HSE06@PBE run on MgZnF4(100) slab (Cmmm), 13.4-Å-thick slab finished: valence band maximum below the vacuum level = 10.9 eV
LDA run on In3P2As(11-20) slab (P3m1), 8.3-Å-thick slab finished: valence band maximum below the vacuum level = 5.3 eV
LDA run on Sn4SSe7 (Pm), neutral Sn vacancy (site 1 of 4), 24-atom cell, from the pure elements finished: formation enthalpy = 2.5 eV
LDA run on Sn2Ge3 (Cm), In-for-Ge substitution (InGe) (site 6 of 6), substitution level 1/18 (remark: doubtful: it includes the strain energy of another functional's geometry) finished: substitution energy = 0.4 eV
LAK run on Ga2AlAsSb2(100) slab (Imm2), 8.5-Å-thick slab finished: valence band maximum below the vacuum level = 4.9 eV
PBE run on PtNiGe(010) slab (Pmmn), 11.0-Å-thick slab (remark: doubtful: it includes the strain energy of another functional's geometry) finished: surface energy = 1.4 J/m2
PBEsol run on TaWMo2(110) slab (Fm-3m), 4.5-Å-thick slab finished: average nearest-neighbor distance ⟨dNN⟩ = 2.584 Å, z_max − z_min of the slab's atomic positions = 2.283 Å, shortest interatomic contact = 2.558 Å
PBE run on Si2CGe (P3m1) finished: length of lattice vector a = 3.478 Å, cell parameter along the c axis = 11.82 Å, crystallographic density Dx = 3.776 g/cm^3, average nearest-neighbor distance ⟨dNN⟩ = 2.067 Å, shortest interatomic contact = 1.901 Å
SevenNet-l3i5 (machine-learned potential) run on ScGaO3(11-20) slab (R-3), 10.4-Å-thick slab finished: surface energy = 1.2 J/m2
PET-MAD-S 1.6 (machine-learned potential) run on Au2Ag7InSn2 (Amm2) finished: average volume per atom = 19 A^3/atom
r²SCAN run on wurtzite InN (P63mc), (11-20) surface, 5.4 Å film finished: conduction band minimum below the vacuum level = 4.8 eV; vs measured: InN (P63mc): electron affinity = 5.8 eV
LDA run on CdZnSe2(11-20) slab (P3m1), 4.2-Å-thick slab finished: surface energy = 0.4 J/m2
PBE run on Fe (Im-3m), (111) surface, 12.7 Å film (remark: doubtful: it includes the strain energy of another functional's geometry) finished: surface energy = 3.0 J/m2; vs measured: Fe (Im-3m): mean surface energy = 1.95 J/m² (in ultra high vacuum or helium)
PBE run on GaAl4P4As (Cm) finished: length of lattice vector a = 13.02 Å, b lattice parameter = 3.928 Å, cell parameter along the c axis = 9.613 Å
PBE run on Zn3CdSSeTe2 (Pmm2) finished: hole conductivity effective mass (directional harmonic mean) = 0.189 m_0, shear modulus (VRH average) = 21.71 GPa, VRH-averaged elastic modulus E = 56.65 GPa, highest phonon frequency at q = 0 for the cell used in the calculation = 256.7 cm⁻¹, energy of mixing ΔE_mix (reference states: Cd4SSeTe2 and Zn4SSeTe2, both in space group Pmm2) = 6.769 meV atom⁻¹, VRH Poisson's ratio = 0.305
WC run on Co3NiSi8 (Pm-3m) finished: near-Fermi-level density of states (DOS, window half-width ≈ 0.4 eV) = 0.280 states/eV per atom